DFT results

Compound & Space group & System & Method & Remark & Result \\
\hline
Si3C & R3 & neutral Si vacancy (site 1 of 5), 48-atom cell & GGA-PBEsol & doubtful: a label or description may not fit the structure that was computed & theoretical largest eigenvalue gap in the neighborhood of the Fermi level 0.337 eV; theoretical energy gap between occupied and unoccupied states 0.000 eV \\
Cu$_{5}$Zn$_{6}$ & Immm, orthorhombic & (010) slab, d$_{slab}$ = 9.4 Å & HSE12s & - & theoretical band gap E$_{g}$ 0.00 eV \\
antimony selenoiodide & P2$_{1}$/c, monoclinic & tellurium atom occupying an iodine lattice site, 1-in-12 replacement & rev-vdW-DF2 & - & lattice parameter a 4.139 angstrom; lattice constant b 10.46 angstrom; unit-cell parameter c 8.724 angstrom; ⟨d⟩ from the doped site to its 2 NNs 2.987 angstrom; change in average atomic volume -0.640 % \\
Ag$_{2}$Mg$_{2}$Sn$_{2}$Sr & R$\bar{3}$m, rhombohedral & - & LDA & - & electronic density of states near the Fermi level (within about 0.2 eV) 0.231 states/eV per atom \\
Na$_{9}$TaTe$_{12}$V$_{2}$ & P3m1, trigonal & - & r²SCAN & - & electron effective mass m* 0.64 m0 \\
Ca$_{6}$SeTe$_{5}$ & C2/m, monoclinic & bismuth atom occupying a tellurium lattice site (site 1 of 3), 1-in-20 replacement & HSE & - & energy of substitution 2.90 eV \\
As$_{2}$HfMg & R3m, rhombohedral & (11$\bar{2}$0) slab, d$_{slab}$ = 5.7 Å & optB88-vdW & doubtful & E$_{vac}$ − E$_{F}$ 4.76 eV \\
Al$_{4}$Ni$_{3}$Pt & I4/mmm, tetragonal & neutral nickel antisite on the platinum site, simulation box of 32 atoms & r²SCAN & - & mean outward NN displacement Δr around the defect -0.047 angstrom; largest host-atom relaxation distance 0.116 angstrom \\